DFT results

Sn$_{2}$GeSi [R-3m] (-1.2% biaxial strain in the (11-20) plane) was studied in PET-OMat-S (machine-learned potential), where its energy relative to the unstrained cell equals 2.606 meV/atom and its mean in-plane stress, positive in tension equals -1.192 GPa. HfCuIr$_{2}$Co$_{2}$Al$_{2}$ [P-4m2] (+3% biaxial strain in the (001) plane) was studied in PET-OMAD-S (machine-learned potential), where its energy relative to the unstrained cell equals 15.64 meV/atom and its mean in-plane stress, positive in tension equals 6.691 GPa. Pd$_{2}$Si [P-62m] (+2% biaxial strain in the (10-10) plane) was studied in PET-OMAD-S (machine-learned potential), where its energy relative to the unstrained cell equals 5.609 meV/atom and its mean in-plane stress, positive in tension equals 2.955 GPa. C$_{2}$Cl$_{4}$N$_{3}$P [Cmcm] (+1.5% biaxial strain in the (010) plane) was studied in r²SCAN+D3(BJ), where its energy relative to the unstrained cell equals 0.498 meV/atom and its mean in-plane stress, positive in tension equals 0.253 GPa. Ta$_{2}$Ir$_{5}$RuGe$_{4}$ [I4/mmm] (+2.4% biaxial strain in the (001) plane) was studied in r²SCAN (remark: doubtful), where its energy relative to the unstrained cell equals 21.67 meV/atom. In$_{4}$AlP$_{4}$As [R3m] (+2% biaxial strain in the (11-20) plane, other dimensions held) was studied in GFN1-xTB (tight binding), where its energy relative to the unstrained cell equals 9.075 meV/atom and its mean in-plane stress, positive in tension equals 2.726 GPa. NbS$_{3}$-I (+4.5% shear strain between [100] and [010]) was studied in r²SCAN+D3(BJ), where its energy relative to the unstrained cell equals 4.257 meV/atom and its shear stress equals 1.597 GPa. LaZn$_{2}$GaAl [Imm2] (+0.5% biaxial strain in the (001) plane) was studied in MACE-MPA-0 (machine-learned potential), where its energy relative to the unstrained cell equals 0.301 meV/atom and its mean in-plane stress, positive in tension equals 0.479 GPa. Ba2YZrO6 [C2/m] (+2.25% biaxial strain in the (010) plane) was studied in MACE-MPA-0 (machine-learned potential), where its energy relative to the unstrained cell equals 9.173 meV/atom and its mean in-plane stress, positive in tension equals 3.867 GPa. ZrPdSi [Pnma] (+1.5% biaxial strain in the (001) plane) was studied in r²SCAN, where its energy relative to the unstrained cell equals 7.040 meV/atom and its mean in-plane stress, positive in tension equals 4.472 GPa. IrCo$_{5}$Ni [Cmmm] (+1% biaxial strain in the (100) plane) was studied in MACE-MPA-0 (machine-learned potential), where its energy relative to the unstrained cell equals 2.148 meV/atom and its mean in-plane stress, positive in tension equals 2.883 GPa. Within rigid-ion Morse (force field), alpha-quartz GeO$_{2}$ (-2% uniaxial strain along [0001]) is found to have an energy relative to the unstrained cell of 0.792 meV/atom and a uniaxial stress, positive in tension of -0.792 GPa. Within rev-vdW-DF2, monoclinic Ba$_{2}$BiTaO$_{6}$ (+1% uniaxial strain along [100]) is found to have an energy relative to the unstrained cell of 0.827 meV/atom and a uniaxial stress, positive in tension of 1.653 GPa. Within SevenNet-l3i5 (machine-learned potential), anti-CdCl2-type Y$_{2}$C (-1.5% biaxial strain in the (10-10) plane) is found to have an energy relative to the unstrained cell of 4.276 meV/atom and a mean in-plane stress, positive in tension of -2.023 GPa. Ni4AgSe8 [F-43m] (+1.6% uniaxial strain along [111]) was studied in PET-OMAD-S (machine-learned potential), where its energy relative to the unstrained cell equals 0.934 meV/atom and its uniaxial stress, positive in tension equals 0.960 GPa. Hf2Ir2Co2InGa [P-4m2] (+1% biaxial strain in the (001) plane) was studied in PET-OMat-S (machine-learned potential), where its energy relative to the unstrained cell equals 2.400 meV/atom and its mean in-plane stress, positive in tension equals 2.468 GPa. Within GAM, InGaAl3Sb5 [Cm] (+0.8% biaxial strain in the (001) plane) is found to have an energy relative to the unstrained cell of 0.836 meV/atom and a mean in-plane stress, positive in tension of 0.581 GPa. TiCo5 [F-43m] (+1.5% biaxial strain in the (001) plane) was studied in DFT-LDA, where its energy relative to the unstrained cell equals 5.378 meV/atom and its mean in-plane stress, positive in tension equals 5.073 GPa. Ge5Si3C6 [Cm] (+2% biaxial strain in the (001) plane, other dimensions held) was studied in GGA-PBEsol (remark: doubtful: two programs disagree under PBEsol), where its energy relative to the unstrained cell equals 10.32 meV/atom. Within EAM (force field), TaPd [P4/nmm] (-1% uniaxial strain along [100]) is found to have an energy relative to the unstrained cell of 0.277 meV/atom and a uniaxial stress, positive in tension of -0.525 GPa. Co2Cu5Al [R-3m] (+1.5% uniaxial strain along [0001]) was studied in EAM (force field), where its energy relative to the unstrained cell equals 1.526 meV/atom and its uniaxial stress, positive in tension equals 2.641 GPa. Within r²SCAN+rVV10, C$_{5}$FeO$_{5}$ [C2/c] (+1% biaxial strain in the (001) plane) is found to have an energy relative to the unstrained cell of 0.158 meV/atom and a mean in-plane stress, positive in tension of 0.129 GPa. Co$_{3}$CuSe$_{4}$S$_{4}$ [C2/m] (+3% shear strain between [010] and [100]) was studied in PET-MAD-S 1.6 (machine-learned potential), where its energy relative to the unstrained cell equals 1.248 meV/atom and its shear stress equals 0.746 GPa. TiSn2Pt2Se10 [P3m1] (+1.2% uniaxial strain along [1-100]) was studied in vdW-DF2 (remark: doubtful: the cells may differ in a second way, such as a distortion that only some of them made, so their differences needn't come from the stated change), where its energy relative to the unstrained cell equals 0.038 meV/atom and its uniaxial stress, positive in tension equals 0.789 GPa.